## a-InGaZnO4 model prepared by cooling at 270 K/ps, Zn atom (bonded to 4 O; to 5 O without the defect; 3.42 Å from the defect) at an O vacancy (charge 0; the missing O was bonded to 1 In, 1 Ga and 2 Zn; nearest metals Zn at 1.7 Å, Zn at 1.7 Å, Ga at 1.7 Å, In at 2.4 Å and In at 3.4 Å)
r2SCAN meta-GGA results
remark: not checked against measurements; a learned potential made the glass; includes a lasting rearrangement of the glass; with the core hole its sign may differ
initial-state Zn 1s core-level shift (CLS) from the mean Zn binding energy in the defect-free film: -0.05 eV
initial-state Zn 1s core-level shift (CLS) from the same atom's binding energy in the pristine structure: 0.30 eV